Simulation summary

- wurtzite aluminum nitride, O at the N position complexed with Si at the Al position, charge +1, spin 1/2, about Cs symmetry, nucleus: Al with 1 O at 1.82 Å and 3 N at 1.86 to 1.89 Å, 3.35 Å from the atom with the most spin, mean of 2 alike: r2SCAN on HSE06 geometries (remark: this charge is never the stable one; the isotropic part lacks core polarization) isotropic ²⁷Al HFCC -4.02 MHz, axial part b of the aluminum-27 hyperfine interaction (A∥ = A_iso + 2b) 0.77 MHz
- θ-aluminum oxide [C2/m], oxygen divacancy, charge -1, spin 1/2, on the O site with 3 Al at a mean 1.83 Å and the O site with 3 Al at a mean 1.79 Å, about C1 symmetry, nucleus: Al with 3 O at 1.80 to 1.91 Å, 2.97 Å from the atom with the most spin: PBEsol on HSE06 geometries (remark: the isotropic part lacks core polarization) isotropic ²⁷Al HFCC 135 MHz, axial part b of the aluminum-27 hyperfine interaction (A∥ = A_iso + 2b) 7.84 MHz